DFT results

Within HSE06, V_O + S near the interface of m-HfO2(001) on amorphous SiO2 (0.2 Å from interface 1 in m-HfO2) (remark: one site in one model; shallow levels aren't counted; the defect moves or rebonds away from this site; includes a wider rearrangement of the stack) is found to have a stable charge state with the Fermi level at the VBM of monoclinic HfO2 of 2 e and a lowest-energy charge state with EF at the CBM of monoclinic HfO2 of 0.00 e.